DFT results

r2SCAN meta-GGA gives Mg on Si's site next to interstitial O in 4H-SiC (P63mc) (4H polytype, charge 0, on the C site with 4 Si at 1.88 to 1.90 Å and the Si site with 4 C at 1.88 to 1.89 Å) (remark: such values missed their lab check) an initial-state Si 2p BE shift vs. the perfect crystal (avg. of 2 atoms, 3.6 Å from defect center) of -0.30 eV, an initial-state C 1s BE shift vs. the perfect crystal (avg. of 2 atoms, 3.7 Å from defect center) of 0.22 eV, an initial-state Si 2p core-level shift ΔEB with respect to the perfect crystal for the atom at 3.9 Å from the defect centre of 0.03 eV, an initial-state C 1s core-level shift ΔEB with respect to the perfect crystal for the atom at 4.2 Å from the defect centre of 0.33 eV and an initial-state C 1s core-level shift ΔEB with respect to the perfect crystal for the atom at 4.3 Å from the defect centre of 0.31 eV.